Simulation summary

PBEsol at r2SCAN's lattice run on aluminium arsenide, C_{As}-H_{i} complex, C2v-symmetric defect, net charge -2 finished: mean distance from H to 2 Al neighbours (for the defect's H, 64-site cell, one k-point) = 1.833 Å, mean distance from C to 4 Al neighbours (for the defect's C, 64-site cell, one k-point) = 2.003 Å